Calculated properties

According to PET-OMat-S (machine-learned potential), ordered In0.25Ga0.75Sb0.25As0.75 [Pm] has a shear modulus (Hill average) of 28.49 GPa, a Young's modulus (Hill average) of 71.65 GPa, a Poisson's ratio (Hill average) of 0.257, a Vickers hardness (empirical estimate) of 4.303 GPa, a longitudinal speed of sound in a polycrystal of 4.101 km/s and a transverse speed of sound in a polycrystal of 2.345 km/s. At the PET-OMAD-S (machine-learned potential) level, Cd6S5Se [R3m] shows a shear modulus (Hill average) of 16.18 GPa, a Young's modulus (Hill average) of 44.44 GPa, an elastic constant C11 of 82.38 GPa, an elastic constant C12 of 50.61 GPa, an elastic constant C13 of 42.60 GPa and an elastic constant C33 of 91.68 GPa. According to PBEsol, Sn3AsO4F3 [R3] has a shear modulus (Hill average) of 11.19 GPa, a Young's modulus (Hill average) of 25.76 GPa, an elastic constant C11 of 21.95 GPa, an elastic constant C12 of 3.32 GPa and an elastic constant C13 of 4.93 GPa. At the SevenNet-l3i5 (machine-learned potential) level, MgNiP [P-6m2] shows a shear modulus (Hill average) of 26.16 GPa, a Young's modulus (Hill average) of 70.25 GPa, an elastic constant C11 of 189.5 GPa, an elastic constant C12 of 126.6 GPa, an elastic constant C13 of 48.42 GPa and an elastic constant C33 of 51.44 GPa. According to r2SCAN, ordered Ge0.5Si0.5O2 [Cmmm] has a shear modulus (Hill average) of 182.3 GPa, a Young's modulus (Hill average) of 449.7 GPa, a Poisson's ratio (Hill average) of 0.234, a longitudinal speed of sound in a polycrystal of 9.917 km/s and a transverse speed of sound in a polycrystal of 5.847 km/s. At the MACE-MPA-0 (machine-learned potential) level, Sr2TiAlO6 [Fm-3m] shows a shear modulus (Hill average) of 76.08 GPa, a Young's modulus (Hill average) of 195.7 GPa, an elastic constant C11 of 259.5 GPa, an elastic constant C12 of 98.59 GPa, an elastic constant C44 of 73.30 GPa and a Poisson's ratio (Hill average) of 0.286. According to PBEsol, ordered InP0.2As0.4Sb0.4 [Imm2] has a shear modulus (Hill average) of 24.60 GPa, a Young's modulus (Hill average) of 63.61 GPa, a Poisson's ratio (Hill average) of 0.293, a Vickers hardness (empirical estimate) of 3.714 GPa, a longitudinal speed of sound in a polycrystal of 3.899 km/s and a transverse speed of sound in a polycrystal of 2.109 km/s. At the PET-OMAD-S (machine-learned potential) level, TiPdRhGa [I-4m2] shows a shear modulus (Hill average) of 66.12 GPa, a Young's modulus (Hill average) of 176.8 GPa, an elastic constant C11 of 227.9 GPa, an elastic constant C12 of 159.0 GPa, an elastic constant C13 of 149.1 GPa and an elastic constant C33 of 252.9 GPa. According to MACE-MPA-0 (machine-learned potential), ZrNiSi [P4/nmm] has a shear modulus (Hill average) of 94.44 GPa, a Young's modulus (Hill average) of 238.6 GPa, an elastic constant C11 of 263.2 GPa, an elastic constant C12 of 109.0 GPa, an elastic constant C13 of 124.1 GPa and an elastic constant C33 of 272.3 GPa. At the SevenNet-l3i5 (machine-learned potential) level, Hf2MoN [Immm] shows a shear modulus (Hill average) of 63.30 GPa, a Young's modulus (Hill average) of 170.6 GPa, a Poisson's ratio (Hill average) of 0.348, a longitudinal speed of sound in a polycrystal of 4.712 km/s, a transverse speed of sound in a polycrystal of 2.277 km/s and an elastic Debye temperature of 303.1 K. At the MACE-MPA-0 (machine-learned potential) level, Ta2Mn [I4/mcm] shows a shear modulus (Hill average) of 56.93 GPa, a Young's modulus (Hill average) of 159.3 GPa, an elastic constant C11 of 353.6 GPa, an elastic constant C12 of 221.6 GPa, an elastic constant C13 of 219.8 GPa and an elastic constant C33 of 334.2 GPa. According to rVV10, ordered Sn0.5Ge0.5AsSe [Pnna] has a shear modulus (Hill average) of 10.76 GPa, a Young's modulus (Hill average) of 28.38 GPa, a highest zone-centre vibration of the computed cell of 274.7 cm⁻¹, an energy of mixing from GeAsSe and SnAsSe in the Pnna structure of 6.668 meV/atom and a Poisson's ratio (Hill average) of 0.318.